Calculations on orthorhombic Ni4Os (Immm, No. 71) with PET-OMat-S (machine-learned potential) yield a K_0 of 232 GPa.

With SevenNet-0 (machine-learned potential), we obtain for triclinic YSO (P1, No. 1) a K_0 of 75 GPa.

With MACE-MPA-0 (machine-learned potential), we obtain for tetragonal Cu5Ta3 (P4/mmm, No. 123) (+0.8% biaxial strain in the (001) plane) an average volume per atom of 14.4 Å3/atom.

With CAM-B3LYP, we obtain for monoclinic B6As5Sb (Pm, No. 6) an onset of the high-absorption region (α ≥ 10/μm) of 6.527 eV, a R(589 nm) of 19.57 %, an optical constant n at 589 nm of 2.587, an extinction coefficient k at 589 nm of 0.000, an optical constant n at 193 nm of 3.613 and an extinction coefficient k at 193 nm of 0.097.